DFT results

| crystal | system | theory | remark | (+1/0) charge transition level above the VBM of amorphous Si₃N₄ [eV] |
|---|---|---|---|---|
| copper interstitial close to the SiO₂/Si₃N₄ interface | 0.5 Å into the amorphous SiO2 from interface 2, bonded to 2 N + 2 O at charge +2, bonded to 1 N + 1 O + 2 Si at charge -1 | TASK | one site in one model; a metastable level in HSE06; its depth differs with its charge; the same calculation in HSE06 missed its lab check | 2.44 |